Calculated properties

a-SiO₂ surface at a coverage of 4.1 OH/nm², band of the twist of CH2 bonded to C and Si (mixed with the rock of CH3 bonded to C; the lower in wavenumber of 2 such; one mode per cell) at the reacting site after the step O-H* + Si(nPr)Cl3 → O-Si(nPr)Cl2* + HCl, computational cell 1.5 nm² in area by PBEsol (remark: not checked against measurements; one small patch, and a learned potential made the glass; the product may have lower forms) → IR intensity per cell with the field normal to the surface 6.5 km/mol